| crystal | symmetry | system | method | remark | result |
|---|---|---|---|---|---|
| monoclinic strontium bismuth oxide (SrBi2O4) | No. 12 | Ni substituting for Bi, atomic position 4i: 0.42, 0, 0.73 | r2SCAN+rVV10 with HSE06 band edges | further charges may be stable | Ec − ε(-1/-2) 0.17 eV |
| orthorhombic strontium zinc oxide (Sr2ZnO3) | No. 62 | vanadium substituting for Zn | r2SCAN with HSE06 band edges | - | Ec − ε(+1/0) 0.21 eV |
| double perovskite barium indium niobate | - | La substituting for Ba | r2SCAN with HSE06 band edges | further charges may be stable | Ec − ε(+1/0) 0.73 eV |
| CdGaON | Pca21 | O vacancy | r2SCAN with HSE06 band edges | further charges may be stable | Ec − ε(+2/0) 0.65 eV |
| tetragonal BiFS2Sr | No. 129 | S on the F site | r2SCAN+rVV10 with HSE06 band edges | By its imaginary polar vibration the perfect crystal would distort at 0 K, and these numbers are for the undistorted form | Ec − ε(+2/+1) 0.17 eV; Ec − ε(+1/-1) 0.11 eV |
| triclinic lithium niobium oxide (Li8Nb2O9) | No. 2 | Cl substituting for O, atomic position 2i: 0.42, 0.36, 0.06 | r2SCAN with HSE06 band edges | further charges may be stable | Ec − ε(+1/0) 0.88 eV |
| tetragonal titanium tin oxide (TiSnO4) | No. 109 | interstitial Ti | r2SCAN with HSE06 band edges | further charges may be stable | Ec − ε(+4/+3) 0.53 eV |
| Ag2Ti4O9 | C2/m | Nb on Ti's site, site 4i at 0.39 0 0.14 | DD-RSH-CAM | further charges may be stable | Ec − ε(+1/0) 1.21 eV |
| monoclinic N2O3Ti3 | No. 8 | interstitial Ti | r2SCAN with HSE06 band edges | - | Ec − ε(+3/+2) 0.63 eV |
| tetragonal strontium copper oxide (SrCu2O4) | No. 88 | Cu on the Sr site | r2SCAN with HSE06 band edges | further charges may be stable | Ec − ε(0/-1) 0.43 eV |
| fergusonite holmium orthotantalate | No. 15 | missing O atom, frac. coords [0.24, 0.47, 0.21], Wyckoff symbol 8f | r2SCAN with HSE06 band edges | 4f levels left out | Ec − ε(-1/-2) 0.17 eV |
| tetragonal O5S2Sm2Ti2 | No. 139 | Ti on the Sm site | r2SCAN with HSE06 band edges | further charges may be stable; 4f levels left out | Ec − ε(+1/0) 0.36 eV |
| pyrochlore LHO | No. 227 | Nb substituting for Hf | HSE06 | - | Ec − ε(-2/-3) 0.85 eV |
| monoclinic rubidium thorium molybdenum oxide (Rb4ThMo4O16) | No. 15 | missing O atom, frac. coords [0.18, 0.29, 0.08], Wyckoff symbol 8f | HSE06 | further charges may be stable | Ec − ε(+1/0) 1.22 eV |
| brannerite-type cadmium metavanadate | No. 12 | Mo substituting for vanadium | DD-RSH-CAM | further charges may be stable | Ec − ε(+1/0) 1.84 eV |
| c-elemental silicon | - | interstitial Si | r2SCAN with HSE06 band edges | - | Ec − ε(0/-1) 0.11 eV |